{"formula": "Cs3Ag2Cl3IBr", "sg": "I-4m2, No. 119", "xc": "WC", "remark": "doubtful: it includes the strain energy of another functional's geometry", "alloy formation enthalpy from the I4/mmm parent compounds Cs3Ag2Cl3Br2 and Cs3Ag2Cl3I2 [meV per atom]": -0.382}